Computed values

Within HSE06, a substitutional germanium impurity at the tellurium site (GeTe) in α-Sb2Te3 (on the 6c site with 3 Sb neighbours at a mean 3.00 Å) is found to have a distance from the Ge atom to its nearest neighbour, Sb (charge -2) of 2.78 Å and a displacement of the Ge atom from the lattice site (charge -2) of 0.29 Å.